Relaxed structures from a DFT study of Ta on Si's site at the 90° Shockley partial in Si (Fd-3m)

They can include metastable forms and reference structures, such as a clean host or a free molecule. Learned potentials proposed many of the starting structures, and made any amorphous part.

The defect in the dipole's cell (Si575Ta, net moment 1 μB), relaxed in r2SCAN:
576
Lattice="18.8602 -18.9094 0.0129 21.0645 18.9094 -0.0214 0 0 15.3992" pbc="T T T"
Si 19.634 -16.152 0.013
Si 21.822 -15.345 0.015
Si 21.735 -12.987 0.011
Si 17.264 -12.227 0.009
Si 23.921 -12.154 0.011
Si 10.542 -9.877 0.011
Si 17.249 -9.857 0.008
Si 23.904 -9.81 0.008
Si 19.478 -9.062 0.009
Si 19.521 -6.699 0.01
Si 26.147 -6.677 0.003
Si 8.26 -5.883 0.007
Si 15.07 -5.904 0.003
Si 21.752 -5.903 0.008
Si 28.362 -5.9 0.026
Si 34.851 -3.697 0.02
Si 15.172 -3.536 0.003
Si 21.867 -3.544 0.009
Si 28.436 -3.545 0.033
Si 3.682 -2.754 0.016
Si 17.447 -2.762 0.005
Si 24.105 -2.746 0.002
Si 17.743 -0.411 0.014
Si 1.081 0.395 0.025
Si 19.983 0.392 -0.003
Si 33.935 2.633 0.022
Si 20.254 2.742 0.007
Si 7.335 2.793 -0.001
Si 13.739 2.893 0.017
Si 22.5 3.543 0.006
Si 29.275 3.454 0.041
Si 15.949 3.602 0.008
Si 29.33 5.845 0.027
Si 16.01 5.938 0.011
Si 22.608 5.901 0.004
Si 31.582 6.624 0.006
Si 18.223 6.699 0.004
Si 24.849 6.685 0.007
Si 18.25 9.043 0.007
Si 11.64 9.066 -0.008
Si 24.886 9.051 0.001
Si 13.846 9.826 0.028
Si 20.455 9.843 -0.002
Si 27.119 9.839 0.012
Si 20.426 12.198 -0.004
Si 27.101 12.212 -0.002
Si 16.038 12.891 0.003
Si 22.632 12.994 -0.007
Si 22.541 15.352 -0.01
Si 18.117 16.127 -0.016
Si 3.348 -0.396 0.077
Si 7.63 0.43 0.068
Si 13.827 12.16 0.062
Si 30.65 -2.774 0.158
Si 13.349 0.61 0.264
Si 31.231 -0.535 0.799
Si 11.135 0.617 1.255
Si 11.724 -3.428 1.803
Si 33.388 -0.662 1.787
Si 10.573 2.868 1.758
Si 16.294 -16.166 1.927
Si 18.5 -15.354 1.931
Si 18.408 -12.997 1.931
Si 25.02 -12.955 1.921
Si 13.883 -12.271 1.933
Si 20.618 -12.202 1.932
Si 13.887 -9.875 1.925
Si 20.594 -9.845 1.93
Si 27.186 -9.812 1.908
Si 16.128 -9.072 1.936
Si 29.404 -9.088 1.928
Si 9.427 -9.047 1.939
Si 22.804 -9.041 1.933
Si 29.404 -6.767 1.936
Si 16.168 -6.693 1.939
Si 22.841 -6.69 1.933
Si 9.436 -6.64 1.926
Si 18.417 -5.912 1.936
Si 25.057 -5.903 1.928
Si 11.689 -5.829 1.866
Si 25.157 -3.551 1.93
Si 4.836 -3.529 1.945
Si 18.526 -3.548 1.94
Si 20.78 -2.755 1.931
Si 14.062 -2.705 1.907
Si 21.053 -0.404 1.916
Si 27.623 -0.42 1.899
Si 23.325 0.39 1.869
Si 37.682 0.385 1.893
Si 23.606 2.741 1.922
Si 4.071 2.763 1.929
Si 16.961 2.752 1.938
Si 32.698 3.364 1.948
Si 19.188 3.538 1.934
Si 25.891 3.5 1.923
Si 6.222 3.612 1.903
Si 12.706 3.73 1.921
Si 32.706 5.785 1.923
Si 19.293 5.892 1.93
Si 25.971 5.875 1.923
Si 12.728 6.037 1.932
Si 14.943 6.737 1.936
Si 21.515 6.694 1.928
Si 8.338 6.774 1.862
Si 28.257 9.041 1.935
Si 14.95 9.065 1.949
Si 21.553 9.054 1.926
Si 17.157 9.824 1.935
Si 23.776 9.849 1.924
Si 17.13 12.161 1.941
Si 23.756 12.213 1.921
Si 19.312 12.984 1.921
Si 25.978 13.015 1.923
Si 19.219 15.336 1.915
Si 21.402 16.141 1.912
Si 21.067 18.497 1.911
Si 31.594 -5.997 2.021
Si 33.779 -2.952 1.957
Si 27.376 -2.777 1.959
Si 7.06 -2.704 1.953
Si 14.532 -0.376 2.009
Si 4.479 0.417 1.995
Si 16.75 0.397 1.962
Si 30.35 2.642 2.025
Si 28.228 6.645 1.963
Si 31.582 -3.667 2.094
Si 6.792 -0.337 2.103
Si 29.807 0.343 2.393
Si 11.236 -0.343 3.462
Si 34.303 0.329 3.739
Si 9.463 3.688 3.693
Si 26.089 -9.064 3.841
Si 12.774 -9.037 3.843
Si 12.795 -6.636 3.821
Si 10.664 -2.65 3.751
Si 24.301 -0.402 3.832
Si 36.594 -0.427 3.8
Si 1.092 0.403 3.833
Si 26.519 0.372 3.791
Si 33.982 2.69 3.836
Si 13.678 2.781 3.828
Si 22.512 3.539 3.847
Si 36.201 3.525 3.83
Si 22.62 5.903 3.847
Si 9.445 6.013 3.764
Si 24.863 6.69 3.844
Si 24.905 9.065 3.843
Si 20.442 9.835 3.849
Si 20.417 12.191 3.845
Si 27.145 12.261 3.842
Si 22.621 12.987 3.842
Si 22.524 15.343 3.837
Si 18.12 16.134 3.844
Si 19.632 -16.149 3.859
Si 21.82 -15.342 3.863
Si 15.058 -13.018 3.854
Si 21.726 -12.992 3.858
Si 17.281 -12.218 3.857
Si 23.92 -12.192 3.855
Si 10.544 -9.874 3.859
Si 17.261 -9.853 3.856
Si 23.889 -9.848 3.855
Si 19.486 -9.062 3.856
Si 19.525 -6.702 3.856
Si 26.098 -6.735 3.853
Si 28.314 -6.03 3.859
Si 15.057 -5.875 3.862
Si 21.751 -5.905 3.857
Si 8.324 -5.804 3.86
Si 28.34 -3.721 3.872
Si 34.841 -3.646 3.902
Si 15.134 -3.497 3.868
Si 21.86 -3.55 3.853
Si 8.315 -3.388 3.85
Si 3.657 -2.759 3.858
Si 24.088 -2.757 3.852
Si 17.429 -2.748 3.867
Si 3.329 -0.401 3.86
Si 17.728 -0.398 3.923
Si 13.432 0.423 3.902
Si 20.001 0.389 3.875
Si 20.266 2.74 3.855
Si 26.972 2.704 3.877
Si 7.29 2.896 3.854
Si 15.894 3.55 3.857
Si 29.341 5.834 3.911
Si 15.985 5.903 3.86
Si 31.598 6.63 3.854
Si 18.204 6.675 3.853
Si 11.638 6.777 3.853
Si 18.239 9.021 3.854
Si 11.635 9.097 3.861
Si 13.853 9.822 3.88
Si 27.143 9.871 3.85
Si 13.84 12.146 3.913
Si 16.031 12.928 3.874
Si 30.474 -2.857 4.039
Si 29.304 3.438 3.97
Si 7.705 0.607 4.118
Si 29.897 -0.614 4.584
Si 9.907 0.609 5.121
Si 27.686 -0.608 5.553
Si 10.44 2.855 5.626
Si 11.715 -3.436 5.737
Si 33.421 -0.443 5.741
Si 37.721 0.393 5.706
Si 8.351 6.753 5.715
Si 21.118 18.508 5.744
Si 16.296 -16.161 5.781
Si 18.502 -15.358 5.788
Si 18.408 -12.999 5.786
Si 25.017 -12.941 5.795
Si 13.935 -12.21 5.779
Si 20.617 -12.208 5.786
Si 20.586 -9.852 5.785
Si 13.914 -9.834 5.767
Si 27.193 -9.823 5.762
Si 16.15 -9.051 5.779
Si 22.795 -9.058 5.781
Si 29.398 -9.059 5.797
Si 9.427 -9.047 5.785
Si 16.185 -6.684 5.777
Si 22.821 -6.712 5.784
Si 29.399 -6.736 5.808
Si 9.435 -6.646 5.782
Si 18.43 -5.908 5.781
Si 25.032 -5.94 5.78
Si 11.684 -5.834 5.76
Si 25.096 -3.605 5.785
Si 4.821 -3.541 5.772
Si 18.541 -3.549 5.781
Si 27.305 -2.894 5.781
Si 20.793 -2.754 5.783
Si 33.714 -2.807 5.789
Si 7.032 -2.706 5.766
Si 14.023 -2.699 5.817
Si 21.072 -0.405 5.795
Si 4.318 0.41 5.812
Si 16.593 0.402 5.848
Si 23.311 0.402 5.782
Si 16.945 2.745 5.784
Si 4.071 2.774 5.777
Si 23.591 2.753 5.78
Si 19.18 3.528 5.774
Si 25.861 3.533 5.778
Si 32.852 3.504 5.787
Si 6.228 3.633 5.797
Si 12.653 3.585 5.755
Si 12.697 5.931 5.764
Si 19.29 5.884 5.775
Si 25.962 5.899 5.776
Si 32.779 5.878 5.773
Si 14.909 6.696 5.785
Si 21.512 6.687 5.77
Si 28.215 6.679 5.8
Si 14.932 9.036 5.801
Si 21.552 9.047 5.769
Si 28.251 9.062 5.78
Si 17.147 9.797 5.779
Si 23.774 9.84 5.766
Si 17.132 12.134 5.778
Si 23.752 12.204 5.762
Si 19.311 12.978 5.771
Si 25.969 13.007 5.76
Si 19.229 15.335 5.767
Si 21.413 16.144 5.765
Si 31.604 -5.996 5.851
Si 31.582 -3.673 5.914
Si 6.527 -0.371 5.876
Si 14.269 -0.337 5.947
Si 30.626 2.684 5.872
Si 31.239 0.379 6.201
Si 9.813 -0.372 7.306
Si 10.413 -2.68 7.593
Si 26.785 0.34 7.569
Si 34.53 0.363 7.614
Si 9.458 3.679 7.587
Si 9.436 6.003 7.642
Si 19.638 -16.15 7.714
Si 21.825 -15.345 7.716
Si 15.066 -13.002 7.71
Si 21.734 -12.988 7.712
Si 17.287 -12.205 7.714
Si 23.919 -12.157 7.712
Si 10.547 -9.866 7.713
Si 17.261 -9.839 7.711
Si 23.9 -9.815 7.71
Si 12.784 -9.055 7.694
Si 19.488 -9.053 7.711
Si 26.108 -9.03 7.688
Si 12.817 -6.669 7.673
Si 19.525 -6.692 7.713
Si 26.135 -6.69 7.706
Si 8.261 -5.881 7.706
Si 15.074 -5.899 7.704
Si 21.754 -5.9 7.712
Si 28.348 -5.92 7.731
Si 34.823 -3.653 7.679
Si 28.398 -3.573 7.743
Si 8.189 -3.507 7.695
Si 15.174 -3.533 7.705
Si 21.865 -3.541 7.714
Si 3.688 -2.753 7.715
Si 17.45 -2.76 7.707
Si 24.101 -2.749 7.711
Si 17.746 -0.41 7.717
Si 24.463 -0.406 7.654
Si 36.738 -0.42 7.653
Si 1.1 0.399 7.724
Si 19.987 0.391 7.702
Si 20.248 2.741 7.703
Si 27.013 2.703 7.661
Si 34.008 2.697 7.715
Si 7.333 2.794 7.699
Si 13.738 2.892 7.716
Si 29.32 3.447 7.719
Si 22.489 3.544 7.696
Si 36.218 3.542 7.699
Si 15.947 3.601 7.707
Si 29.35 5.844 7.706
Si 16.009 5.937 7.709
Si 22.605 5.903 7.698
Si 31.602 6.642 7.695
Si 11.641 6.745 7.685
Si 18.224 6.692 7.701
Si 24.844 6.69 7.695
Si 18.253 9.033 7.7
Si 11.64 9.069 7.695
Si 24.884 9.056 7.695
Si 13.847 9.829 7.729
Si 20.456 9.841 7.695
Si 27.114 9.857 7.694
Si 20.43 12.196 7.692
Si 27.098 12.225 7.689
Si 16.029 12.923 7.686
Si 22.636 12.994 7.69
Si 22.548 15.352 7.687
Si 18.115 16.125 7.685
Si 3.36 -0.394 7.776
Si 7.627 0.431 7.767
Si 13.828 12.163 7.765
Si 30.612 -2.839 7.88
Si 13.348 0.609 7.963
Si 31.147 -0.59 8.39
Si 11.133 0.616 8.954
Si 33.363 -0.638 9.359
Si 11.724 -3.425 9.504
Si 10.572 2.867 9.458
Si 16.32 -16.157 9.633
Si 18.519 -15.347 9.64
Si 18.416 -12.991 9.637
Si 25.021 -12.953 9.623
Si 13.888 -12.261 9.633
Si 20.624 -12.197 9.636
Si 13.89 -9.868 9.627
Si 20.598 -9.84 9.634
Si 27.188 -9.81 9.61
Si 16.131 -9.067 9.638
Si 29.405 -9.082 9.632
Si 9.427 -9.041 9.637
Si 22.808 -9.037 9.636
Si 29.408 -6.76 9.644
Si 16.17 -6.69 9.641
Si 22.844 -6.686 9.636
Si 9.437 -6.636 9.627
Si 18.419 -5.909 9.639
Si 25.061 -5.898 9.632
Si 11.689 -5.825 9.567
Si 4.838 -3.529 9.646
Si 18.528 -3.545 9.644
Si 25.162 -3.546 9.638
Si 33.763 -2.929 9.62
Si 20.782 -2.753 9.637
Si 14.062 -2.704 9.608
Si 21.062 -0.402 9.623
Si 27.649 -0.413 9.609
Si 23.338 0.391 9.581
Si 37.734 0.395 9.593
Si 23.594 2.745 9.607
Si 4.072 2.764 9.632
Si 16.961 2.752 9.637
Si 32.716 3.377 9.628
Si 19.187 3.538 9.633
Si 25.869 3.51 9.586
Si 6.223 3.613 9.604
Si 12.706 3.729 9.621
Si 32.713 5.793 9.617
Si 19.293 5.891 9.629
Si 25.965 5.886 9.607
Si 12.729 6.036 9.631
Si 14.944 6.736 9.636
Si 21.514 6.694 9.625
Si 28.213 6.689 9.611
Si 8.339 6.776 9.564
Si 14.951 9.063 9.647
Si 21.554 9.054 9.624
Si 28.248 9.07 9.612
Si 17.159 9.818 9.62
Si 23.776 9.85 9.621
Si 17.135 12.153 9.609
Si 23.757 12.213 9.62
Si 19.318 12.976 9.616
Si 25.979 13.015 9.622
Si 19.229 15.327 9.603
Si 21.409 16.139 9.608
Si 21.1 18.498 9.615
Si 31.599 -5.994 9.729
Si 27.381 -2.768 9.673
Si 7.062 -2.703 9.654
Si 14.531 -0.375 9.71
Si 4.483 0.418 9.699
Si 16.75 0.397 9.663
Si 30.359 2.661 9.698
Si 31.577 -3.666 9.825
Si 6.795 -0.337 9.805
Si 29.842 0.356 10.075
Si 11.234 -0.342 11.162
Si 34.295 0.283 11.355
Si 9.464 3.686 11.394
Si 12.769 -9.04 11.543
Si 26.101 -9.043 11.542
Si 12.793 -6.638 11.523
Si 34.868 -3.692 11.532
Si 10.662 -2.65 11.452
Si 24.34 -0.396 11.541
Si 36.603 -0.438 11.455
Si 1.103 0.404 11.543
Si 26.574 0.377 11.513
Si 26.918 2.729 11.542
Si 33.973 2.65 11.516
Si 13.68 2.781 11.527
Si 22.513 3.54 11.542
Si 36.193 3.511 11.525
Si 29.186 3.566 11.525
Si 22.62 5.904 11.545
Si 9.446 6.011 11.464
Si 31.582 6.624 11.542
Si 24.862 6.692 11.538
Si 18.239 9.024 11.549
Si 24.904 9.066 11.541
Si 20.445 9.832 11.549
Si 27.142 9.87 11.547
Si 20.418 12.187 11.544
Si 27.145 12.26 11.543
Si 16.043 12.893 11.542
Si 22.623 12.984 11.543
Si 22.525 15.34 11.537
Si 18.132 16.125 11.527
Si 19.641 -16.147 11.566
Si 21.828 -15.338 11.568
Si 15.044 -13.032 11.553
Si 21.733 -12.986 11.561
Si 17.272 -12.225 11.56
Si 23.926 -12.182 11.557
Si 10.542 -9.877 11.561
Si 17.256 -9.859 11.558
Si 23.9 -9.835 11.557
Si 19.484 -9.064 11.559
Si 19.527 -6.703 11.559
Si 26.124 -6.707 11.556
Si 28.34 -5.979 11.564
Si 15.055 -5.877 11.563
Si 21.754 -5.902 11.56
Si 8.323 -5.803 11.561
Si 28.406 -3.656 11.581
Si 15.132 -3.498 11.57
Si 21.867 -3.546 11.558
Si 8.314 -3.388 11.552
Si 3.658 -2.763 11.561
Si 17.426 -2.748 11.568
Si 24.097 -2.748 11.558
Si 3.336 -0.403 11.568
Si 17.727 -0.398 11.624
Si 13.431 0.423 11.601
Si 20.001 0.39 11.577
Si 20.266 2.742 11.555
Si 7.291 2.895 11.555
Si 15.896 3.55 11.557
Si 15.987 5.902 11.56
Si 29.3 5.919 11.558
Si 18.205 6.677 11.552
Si 11.638 6.775 11.553
Si 11.636 9.095 11.561
Si 13.854 9.817 11.58
Si 13.842 12.14 11.614
Si 30.527 -2.721 11.75
Si 7.704 0.606 11.821
Si 30.171 -0.376 12.368
Si 9.907 0.609 12.822
Si 33.505 -0.704 13.316
Si 27.842 -0.536 13.258
Si 10.441 2.853 13.327
Si 11.713 -3.437 13.437
Si 37.694 0.382 13.388
Si 30.283 2.726 13.406
Si 8.352 6.754 13.414
Si 21.103 18.504 13.441
Si 16.286 -16.172 13.472
Si 18.496 -15.362 13.489
Si 18.404 -13.003 13.486
Si 25.019 -12.94 13.495
Si 13.882 -12.269 13.475
Si 20.616 -12.206 13.486
Si 13.887 -9.873 13.466
Si 20.591 -9.849 13.485
Si 27.194 -9.822 13.461
Si 9.423 -9.051 13.486
Si 16.129 -9.076 13.478
Si 29.398 -9.059 13.495
Si 22.802 -9.048 13.48
Si 16.173 -6.701 13.477
Si 22.838 -6.698 13.483
Si 29.401 -6.736 13.505
Si 9.434 -6.648 13.483
Si 31.601 -5.993 13.549
Si 18.421 -5.918 13.481
Si 25.052 -5.911 13.479
Si 11.681 -5.836 13.461
Si 18.536 -3.556 13.48
Si 25.143 -3.57 13.483
Si 4.82 -3.547 13.477
Si 33.783 -2.994 13.467
Si 20.789 -2.756 13.482
Si 27.358 -2.821 13.476
Si 7.03 -2.707 13.468
Si 14.021 -2.699 13.518
Si 21.074 -0.406 13.493
Si 4.319 0.41 13.519
Si 16.591 0.403 13.547
Si 23.316 0.401 13.478
Si 16.949 2.746 13.485
Si 4.075 2.775 13.48
Si 23.586 2.753 13.479
Si 32.762 3.379 13.451
Si 19.184 3.532 13.477
Si 25.851 3.541 13.477
Si 6.231 3.634 13.498
Si 12.654 3.584 13.454
Si 32.703 5.798 13.476
Si 12.698 5.929 13.463
Si 19.291 5.89 13.477
Si 25.954 5.905 13.476
Si 14.911 6.693 13.485
Si 21.516 6.686 13.472
Si 28.206 6.682 13.504
Si 14.934 9.033 13.501
Si 21.553 9.046 13.472
Si 28.246 9.063 13.484
Si 17.148 9.796 13.477
Si 23.776 9.836 13.469
Si 17.133 12.133 13.472
Si 23.751 12.2 13.465
Si 19.312 12.975 13.469
Si 25.971 12.999 13.466
Si 19.226 15.331 13.462
Si 21.409 16.142 13.463
Si 31.585 -3.666 13.596
Si 6.527 -0.373 13.58
Si 14.267 -0.337 13.647
Ta 31.737 0.847 14.076
Si 9.815 -0.373 15.008
Si 26.797 0.341 15.246
Si 10.412 -2.682 15.294
Si 24.47 -0.404 15.348
Si 36.687 -0.419 15.328
Si 34.423 0.274 15.32
Si 9.46 3.679 15.286
Si 9.437 6.002 15.341
Si 15.033 -13.037 15.403
Si 12.777 -9.066 15.393
Si 26.113 -9.021 15.386
Si 12.814 -6.677 15.371
Si 8.188 -3.509 15.395
Si 26.983 2.705 15.373
Si 36.173 3.498 15.381
Si 11.641 6.743 15.383
